Simulation summary

cubic manganese telluride (MnTe) (Fm-3m) was studied in r2SCAN (remark: not the ground state; doubtful: it includes the strain energy of another functional's geometry), where its ΔEf equals -0.40 eV atom⁻¹. In experiments on MnTe (NiAs type, P63/mmc), the formation enthalpy is -111.3 kJ/mol.
Within PBEsol, monoclinic Ba₄AgAuO₄F₂ (C2/m) is found to have a ΔEf of -2.32 eV atom⁻¹.
monoclinic intermetallic CoAgCu₄ (C2/m) (superlattice with 2/2 periodicity) was studied in MACE-MPA-0 (machine-learned potential), where its ΔEf equals 0.17 eV atom⁻¹.
orthorhombic intermetallic BaSrAg₄Al₂ (Amm2) (superlattice with 1/1 periodicity) was studied in PBEsol, where its ΔEf equals -0.21 eV atom⁻¹.
orthorhombic intermetallic Nb₅Mn (Cmmm) was studied in MS-PBEl (remark: doubtful: it includes the strain energy of another functional's geometry), where its ΔEf equals 0.01 eV atom⁻¹.
tetragonal intermetallic ZrNbAl (P4/nmm) was studied in SG4, where its ΔEf equals -0.29 eV atom⁻¹.
orthorhombic Ge₃SSeTe (Imm2) was studied in AM05 (remark: doubtful: it includes the strain energy of another functional's geometry), where its ΔEf equals -0.13 eV atom⁻¹.
cubic intermetallic NbVCr₄ (F-43m) (superlattice with 1/1 periodicity) was studied in PBEsol, where its ΔEf equals 0.02 eV atom⁻¹.
Within r2SCAN+D3(BJ), a two-dimensional crystal of nickel gallium telluride (Ni₃GaTe₂) is found to have a ΔEf of -0.23 eV atom⁻¹.
Within MACE-MPA-0 (machine-learned potential), a two-dimensional crystal of Mn₂SSe₂ (remark: doubtful: it includes the strain energy of another functional's geometry) is found to have a ΔEf of -0.48 eV atom⁻¹.
Within PET-MAD-S 1.6 (machine-learned potential), trigonal hafnium indium gallium carbide (Hf₄InGaC₂) (P-3m1) (superlattice with 3/3 periodicity) is found to have a ΔEf of -0.84 eV atom⁻¹.
Within r2SCAN, Mg4S2SeTe (P-4m2) is found to have a ΔEf of -1.42 eV atom⁻¹.